Computed values

C₈H₈Cu₂Mo₄N₄O₁₃ [P1̄, No. 2]; r²SCAN+rVV10; distance to the next valence band 0.08 eV
O7 P2 Rb2 Sr1 [C2/c, No. 15]; r²SCAN; distance to the next valence band 0.00 eV
C24H24N10O2Pd [P-1]; r²SCAN+rVV10; distance to the next valence band 0.84 eV
Ca1 K2 O8 S2 [R3̄m, No. 166]; r²SCAN; distance to the next valence band 0.00 eV
Ba3 Cl1 H5 [Cmcm, No. 63]; r²SCAN; distance to the next valence band 0.33 eV
Hg1 O6 Pt1 Sr3 [R3̄c, No. 167]; r²SCAN; distance to the next valence band 0.16 eV
P2 Se1 [C2/m, No. 12]; r²SCAN+rVV10; distance to the next valence band 1.04 eV
Ac1 O4 Rb1 Si1 [P2₁/m, No. 11]; r²SCAN; distance to the next valence band 0.00 eV
H2 K1 O4 Sb2 Te2 [R3̄, No. 148]; r²SCAN; distance to the next valence band 0.00 eV
Ba1 Bi1 Se3 [C2/m, No. 12]; r²SCAN+rVV10; distance to the next valence band 0.26 eV
H4 Mg3 O9 Si2 [P6₃cm, No. 185]; r²SCAN+rVV10; distance to the next valence band 0.00 eV
AuIrTe2 [R-3m]; r²SCAN+rVV10; distance to the next valence band 0.00 eV